Q: What does MACE-MPA-0 (machine-learned potential) give for trigonal AlNiCo (P3m1) (-2.25% biaxial strain in the (10-10) plane, other dimensions held)?
A: The strain energy is 15.84 meV/atom and the direction-averaged in-plane stress σip (positive for tension) is -10.04 GPa.

Task: estimate the PBE+D3(BJ) result for monoclinic SbGaSe2Te (Cm) (+2% biaxial strain in the (100) plane, other dimensions held).
Answer: strain energy 6.222 meV/atom and direction-averaged in-plane stress σip (positive for tension) 2.062 GPa

Task: estimate the GGA-PBEsol result for marcasite-type ruthenium diantimonide (+0.75% biaxial strain in the (100) plane).
Answer: strain energy 1.600 meV/atom and direction-averaged in-plane stress σip (positive for tension) 1.682 GPa

Task: estimate the PET-MAD-S 1.6 (machine-learned potential) result for monoclinic Ti2NbHf3C6 (C2/m) (+0.5% biaxial strain in the (001) plane).
Answer: strain energy 0.884 meV/atom and direction-averaged in-plane stress σip (positive for tension) 2.473 GPa